First-principles data

When monoclinic HfTaCrMn<sub>2</sub>SiH<sub>3</sub> (Cm, no. 8) is calculated with DFT-r2SCAN, the rigidity modulus is 101 GPa and the modulus of elasticity in tension is 245 GPa.

When NiAs-type MgTe is calculated with DFT-HSE06, the computed band gap is 1.50 eV. When MgTe (phase not stated) is measured, the band gap is 3.49 eV.

When tetragonal WMoB (P4/mbm, no. 127) is calculated with DFT-r2SCAN, the volume is 12.2 Å³ per atom.

When KF (Cmcm) (no spin) is calculated with DFT-r2SCAN, the E<sub>form</sub> is -2.89 eV per atom. When KF (Fm-3m) is measured, the formation enthalpy is -567.3 kJ/mol (298 K).